Computed values

trigonal Cd<sub>6</sub>S<sub>5</sub>Se (No. 156) by DFT-PBEsol -> bulk modulus 60 GPa
orthorhombic InB<sub>2</sub>P<sub>3</sub> (No. 44) by PBEsol+D3(BJ) (remark: doubtful: it includes the strain energy of another functional's geometry) -> energy of formation -0.1 eV/atom
tetragonal ordered Si<sub>0.5</sub>Ge<sub>2.5</sub>C (No. 111) by DFT-PBEsol -> density of states within about 0.4 eV of the Fermi level 0.114 states/eV per atom, energy of mixing from Si3Ge5 and Ge5C3 in the P-43m structure 114.7 meV/atom
wolframite indium orthoniobate, W-on-Nb substitution (WNb), 1 in 4 by DFT-PBEsol -> net spin moment of the cell 0.962 μB, largest spin moment on one atom 0.216 μB
ZrTiGe2Si2 (F222), (110) surface, 6.5 Å film by PET-MAD-S 1.6 (machine-learned potential) -> surface energy 1.5 J/m2
hexagonal NbCrS<sub>4</sub> (No. 187), Co-on-Cr substitution (CoCr), 1 in 4 by rVV10 (remark: doubtful: the cells may be in different spin or electronic states, so their differences needn't come from the stated change) -> change in volume per atom 1.016 %
Hf4TiC2N3 (Cm), Ta substituting for Hf (site 2 of 4), 1 in 12 by DFT (r2SCAN) -> lattice constant a 5.542 Å, lattice constant b 3.199 Å, lattice constant c 13.07 Å, mean distance from the doped site to its 6 nearest neighbours 2.267 Å, change in volume per atom -0.921 %
alpha-molybdenum(IV) telluride by DFT (LDA) -> mean electron mass 0.49 m_e